Calculated properties

compound	symmetry	system	functional	remark	result
combined attack of HF(aq) and H<sub>3</sub>O⁺(aq) that cleaves the Si–N bond in silicon nitride modeled as the cluster SiF<sub>3</sub>-NHSi(NH<sub>2</sub>)<sub>3</sub>	-	microsolvated by 3 additional H2O, c(preassociated etchant) = 1 mol/L, associative path	ωB97M-V/C-PCM//B3LYP-D4	this method missed its lab check; in ωB97M-V/SMD it lies below a neighboring minimum, so is no barrier from that side	Gibbs energy of the fourth transition state relative to the separated reactants (H transfer, 25 °C) -88.2 kJ/mol
α-Al2O3	R-3c	Zr on Al's site, net spin 0 μB at charge +1 and 1 μB at charge 0	HISS + one-dimensional multiphonon theory with HSE06 coupling	the carrier changes its orbital on the way; from an extrapolated curve; other routes probably dominate; depends on where the coupling is taken; such values missed their lab check badly, and real capture can be far faster	direct multiphonon capture cross-section at 300 K (electron capture at charge +1) 2.6e-17 cm²
bare AlN(10-10)	-	ordered monolayer of the phosphonic acid C12H27O3P (R-PO(OH)2 → RPO3H* + H*, R = dodecyl, H* on a surface anion)	rev-vdW-DF2	not checked against measurements; a small difference, which magnifies errors; at one density or more, protons moved, so the layer isn't quite the equation's product; at one density or more, the molecules pull a cation off the surface, and may etch it	reaction energy per added molecule (on going from 3.24 to 4.32 per nm², negative if favourable) -3.8 eV
5-fold site of α-AlF<sub>3</sub>(01-12)	-	reaction Al(OiPr)* + F* + iPrOH(g) → Al(OiPr)2* + HF(g) at a top Al atom (originally bonded to 5 F), A = 1.92 nm² per surface cell	RPBE//r²SCAN+rVV10	not checked against measurements; a state may be metastable	reaction energy of the ligand's uptake 1.50 eV
the reaction Si3H8* → SiH3SiH2SiH2* + H* on Ni/Si-terminated NiSi(111) precovered with 2.6 PF3 per nm²	-	1.16 nm² cell	harmonic transition-state theory on optB88-vdW//rev-vdW-DF2	the same calculation in rev-vdW-DF2 missed its lab check on clean surfaces' barriers; an adsorbed state may be short-lived	log10 of the forward rate constant in s⁻¹ (200 °C) 9.5; log10 of the forward rate constant in s⁻¹ (300 °C) 10.1; log10 of the forward rate constant in s⁻¹ (400 °C) 10.5
excess fluorine atom in a-Mo<sub>2</sub>C	-	averaged over cells, tunneling neglected	RPBE + harmonic transition-state theory on rescaled r²SCAN geometries and vibrations	not checked against measurements; a site's energy may be too low, if the glass itself settled; a most stable site has a host atom moved to another place, and a lower one may have been missed; an unconverged hop may be higher; for H in metallic glasses such barriers are mostly above the measured ones; a learned potential made the glass; may be off by several orders of magnitude	log10 of the diffusivity in m²/s (25 °C) -43.0; log10 of the diffusivity in m²/s (100 °C) -35.7
ordered Ga<sub>0.5</sub>Al<sub>0.5</sub>Sb	P-4m2, no. 115	palladium incorporated on the gallium sublattice, alloy with ordered site occupancies	r²SCAN+rVV10 with HSE06 band edges	a lower state may be missing; a further charge may be stable	highest stable charge 0.00 e
O vacancy near the interface of SiO<sub>2</sub> on the ±c polar faces of 4H-SiC	-	5.2 Å into the amorphous SiO2 from interface 1, the Si face, (0001), of 4H-SiC against SiO2, total charge +1, reaction: Si-H-Si → Si-Si + H on a nearby anion	r²SCAN + harmonic transition-state theory	one path at one site in one model; the products have a lower arrangement; only H's modes are counted; no tunnelling; not checked against measurements	kinetic isotope effect on the reverse rate, hydrogen over deuterium (at 125 °C) 4.6; kinetic isotope effect on the reverse rate, hydrogen over deuterium (at 400 °C) 2.6
w-AlN:(Si,C) with Si substituting 2.08% of cations and C substituting 2.08% of anions	-	zero stress, single Al<sub>47</sub>SiCN<sub>47</sub> SQS, lowest-energy unconstrained switching path found, 48 f.u. reversed	PBEsol	not checked against measurements	switching barrier 88.3 meV per formula unit
isolated Pd adatom on 2 ML of pseudomorphic Pd on Mo(110)	-	-	transition-state theory on r²SCAN+rVV10	not checked against measurements; the adatom is partly embedded, or the surface buckles under it; probably depends on the cell's size; the added element's arrangement is assumed	rate per path of hopping in the easiest direction (25 °C) 46000 s⁻¹; rate per path of hopping in the easiest direction (100 °C) 1.7e+06 s⁻¹; rate per path of hopping in the easiest direction (250 °C) 1e+08 s⁻¹; rate per path of hopping in the easiest direction (400 °C) 1e+09 s⁻¹
initially bare amorphous InGaZnO<sub>4</sub> surface modified by 7.7 added HF per nm²	-	recoil ejection of InF from the surface, InF pushed outward along the surface normal as a whole, 3 In-O and 2 In-F bonds to the substrate, In 1.80 Å under the highest atom, 1.16 nm² surface cell, 0 K	r²SCAN+rVV10 on r²SCAN geometries	not checked against measurements; a learned potential made the glass	frozen-atom removal energy (to take neutral InF far away with every atom frozen) 9.68 eV
the reaction SiBrI3* → SiI3* + Br* on Si-terminated C49-TiSi2(021) (axes a < c < b)	-	-	harmonic transition-state theory on RPBE//rev-vdW-DF2	the surface itself rearranges; an adsorbate has partly split; a lower path, on which other bonds change too, may exist; further bonds break past the saddle	log10 of the backward rate constant in s⁻¹ (300 °C, per site at unit coverages) 0.9
transition state of the gas-phase abstraction Rh(Me-amd)(CO)2 + CH3 → Rh(CH3NC(CH3)NCH2)(CO)2 + CH4	-	doublet path; Me-amd: N,N'-dimethylacetamidinate	ωB97X-D3(BJ)	-	magnitude of the imaginary frequency 1536 cm-1; total Hirshfeld charge on the first reactant's atoms 0.04 e; net spin population on the first reactant's atoms 0.44
α-cristobalite SiO<sub>2</sub>(101) slab terminated with Cl at an areal density of 4.9 nm⁻²	-	etch step (*O)3SiCl + HF(g) + NH3(g) → (*O)2SiClF + *OH + NH3(g) (HF breaking the Si-O back bond, with NH3 as the proton's relay), 1.63 nm² slab model	HSE06-D3(BJ)//r²SCAN+rVV10 with a CCSD(T) cluster correction	not checked against measurements	co-adsorption energy of both molecules before reaction (negative if bound) -0.81 eV; reaction energy (from the separated reactants to the separated products) 0.25 eV; reaction energy (from the separated reactants to the adsorbed products, before desorption) -0.31 eV
GaF<sub>3</sub>(01-12), fivefold site	-	reaction Ga* + 3 F* + Hacnac(g) → Ga vacancy + GaF2(acnac)(g) + HF(g) (acnac = 4-iminopent-2-en-2-olate) at a top Ga atom (originally bonded to 5 F), A = 2.01 nm² per surface cell	r²SCAN+rVV10	this method missed its lab check on which materials etch	overall reaction energy per atom removed 3.60 eV
clean (111) surface of iridium	-	C atom (bonded to O and 2 C; one of 3 alike) of intact adsorbed Ir(acac)3, coverage = 0.63/nm2	r²SCAN ΔSCF on r²SCAN+rVV10 geometries	not checked against measurements	initial-state part of the C 1s shift (relative to C bonded to O and 2 C in gaseous Ir(acac)3, after adding the adsorbate-free surface's work function) 2.07 eV
monoclinic ZrO<sub>2</sub>	P2<sub>1</sub>/c, no. 14	platinum incorporated on the zirconium sublattice, charge -3, spin 1/2, about C1 symmetry, nucleus: Zr with 7 O at 2.08 to 2.31 Å and 1 Pt at 2.79 Å, 2.79 Å from the atom with the most spin	PBEsol on HSE06 geometries	not checked against measurements; this charge is never the stable one	quadrupole coupling eQVzz/h of ⁹¹Zr 16.5 MHz
O-precovered Ru(0001) (0.25 ML, hcp sites, 2×2)	-	C atom (bonded to 3 H and C; one of 3 alike) of intact adsorbed (3-aminopropyl)triethoxysilane, coverage = 0.57/nm2	r²SCAN on r²SCAN+rVV10 geometries	-	Bader charge of C (ground state) 0.01 e; range of the initial-state C 1s shifts over the like atoms (highest less lowest) 0.41 eV
OH⁻-induced splitting of Al(NH<sub>2</sub>)<sub>2</sub>(NH<sub>3</sub>)-NHAl(NH<sub>2</sub>)<sub>2</sub>(NH<sub>3</sub>) (AlN model cluster) at its Al–N bond under aqueous conditions	-	microsolvated by 3 additional H2O, c(etchant) = 1 mol/L, bond hydrolysis	ωB97M-V/SMD//B3LYP-D4	this method missed its lab check; includes the metal's uptake of water; the metal may hold too few waters; forms with a further bridge, which can be much lower, were left out	Gibbs energy of the transition state relative to the separated reactants (Al-N breaks, 25 °C) -92.1 kJ/mol; Gibbs energy of the product complex relative to the separated reactants (25 °C) -126.4 kJ/mol
bare MgO(100)	-	C atom (bonded to O and 2 C) of intact adsorbed hexafluoroacetylacetone (enol), coverage 0.71 per nm²	r²SCAN+rVV10	at best metastable, as a reacted form is lower; a bond of the surface opens	bond length C-O 1.27 Å; shortest bond length C-C 1.38 Å; longest bond length C-C 1.53 Å; height above the adsorbate-free surface's top heavy atom 2.9 Å
H interstitial near the amorphous HfO<sub>2</sub>/monolayer WSe<sub>2</sub> interface	-	depth 0.3 Å in 1L-WSe<sub>2</sub> (from interface 2), 1 O neighbours at q = +1, 1 Se neighbours at q = -1	HSE06+D3(BJ)	one site in one model; this method missed its lab check	isotropic W-183 hyperfine coupling of the atom with the most spin (charge state 0) 23.9 MHz
c-Si	-	pair made of a substitutional selenium impurity and a substitutional bismuth impurity, charge 0, spin 1/2, about C3v symmetry, nucleus: Bi with 3 Si at 2.62 to 2.63 Å and 1 Se at 3.16 Å, part of the defect, 3.86 Å from the atom with the most spin	HSE06	probably depends on the cell's size; rough, as it's sensitive to the k-mesh; the isotropic part lacks core polarization	principal ²⁰⁹Bi hyperfine value (smallest in size) 233 MHz; principal ²⁰⁹Bi hyperfine value (middle in size) 233 MHz; principal ²⁰⁹Bi hyperfine value (largest in size) 238 MHz
alpha-Ge	-	pair made of a substitutional nitrogen impurity and a substitutional carbon impurity, at the measured lattice, charge -3, C1 symmetry, local vibrational mode: the highest of 5, mainly a stretch of C-N	r2SCAN	-	harmonic wavenumber 1660 cm-1; harmonic wavenumber (64-site cell, one k-point) 1682 cm-1; harmonic wavenumber (¹⁵N in place of ¹⁴N at the defect's N) 1632 cm-1; harmonic wavenumber (¹³C in place of ¹²C at the defect's C) 1628 cm-1
perovskite BaTiO3 with 1 La for Ba and 1 N for O in 8 formula units	-	lowest arrangement found, stress-free, space group Cm, pseudocubic axes a ≤ b ≤ c, single domain at 0 K and fixed strain	r²SCAN+rVV10 with PBEsol's Born charges and ε∞	this method missed its lab check; seems to include a switch that may be irreversible; the cell is polar, so this may be a frozen ferroelectric's response	permittivity between fields of ±1 MV/cm (along b) 230; polarization induced by 1 MV/cm (along b, in the stiffer sense) 7.39 μC/cm²; energy density stored at 1 MV/cm (along b, in the stiffer sense) 3.32 J/cm³; polarization induced by 1 MV/cm (along b, in the softer sense) 33.22 μC/cm²; energy density stored at 1 MV/cm (along b, in the softer sense) 8.22 J/cm³